Simulation summary

r2SCAN ΔSCF on r2SCAN+rVV10 geometries gives a C atom (bonded to H, 2 C and Ru; one of 5 alike) of intact adsorbed Ru(EtCp)2 on clean Ru(0001) (coverage 0.99 per nm²) (remark: not checked against measurements; at best metastable, as a reacted form is lower) an initial-state part of the C 1s shift (relative to C bonded to H, 2 C and Ru in gaseous Ru(EtCp)2, 1.43, 1.43 and 2.18 Å from its heavy neighbours, after adding the adsorbate-free surface's work function) of 2.07 eV. r2SCAN ΔSCF on r2SCAN+rVV10 geometries predicts that a C atom (bonded to 2 H, C and Si) of intact adsorbed Si(nPr)Cl3 on clean TiN(100) slab (coverage 0.86 per nm²) (remark: not checked against measurements; at best metastable, as a reacted form is lower; a bond of the surface opens) has an initial-state part of the C 1s shift (relative to C bonded to 2 H, C and Si in gaseous Si(nPr)Cl3, after adding the adsorbate-free surface's work function) of -1.01 eV. r2SCAN ΔSCF on r2SCAN+rVV10 geometries predicts that a C atom (bonded to 3 H and Si; one of 3 alike) of intact adsorbed SiMe3(OMe) on clean Mo(110) (coverage 0.89 per nm²) (remark: not checked against measurements) has an initial-state part of the C 1s shift (relative to C bonded to 3 H and Si in gaseous SiMe3(OMe), after adding the adsorbate-free surface's work function) of 1.63 eV. r2SCAN ΔSCF on r2SCAN+rVV10 geometries predicts that a C atom (in C8H11O2Si; bonded to H and 2 C; one of 5 alike) of the adsorbed product of the step Si-H* + SiPh(OMe)3 → Si-SiPh(OMe)2* + MeOH on Si(100)-(2×1):H with H–Si–Si–H dimers (coverage 0.85 per nm²) (remark: not checked against measurements; the product may have lower forms) has an initial-state part of the C 1s shift (relative to C bonded to H and 2 C in gaseous SiPh(OMe)3, 1.39 and 1.40 Å from its heavy neighbours) of 0.40 eV. r2SCAN ΔSCF on r2SCAN+rVV10 geometries predicts that a C atom (bonded to O and 2 C; one of 2 alike) of intact adsorbed acetylacetone (enol) on amorphous Al2O3 with 7.2 OH groups/nm² (coverage 0.90 per nm²) (remark: not checked against measurements; one small patch, and a learned potential made the glass; the surface is metastable, as it has a lower form) has an initial-state part of the C 1s shift (relative to C bonded to O and 2 C in gaseous Hacac, 1.31, 1.38 and 1.49 Å from its heavy neighbours) of 1.22 eV. r2SCAN ΔSCF on r2SCAN+rVV10 geometries predicts that a C atom (bonded to 2 H, N and C; one of 2 alike) of intact adsorbed SiH3(NEt2) on clean NiAl(110) slab (coverage 1.08 per nm²) (remark: not checked against measurements) has an initial-state part of the C 1s shift (relative to C bonded to 2 H, N and C in gaseous SiH3(NEt2), after adding the adsorbate-free surface's work function) of 1.38 eV.